crystal, method, remark, activation barrier from the separately adsorbed reactants [eV]
reaction of MoH* with H* forming Mo* and H₂* on Mo(110), rev-vdW-DF2, "this method missed its lab check; only an estimate, as no saddle converged", 0.99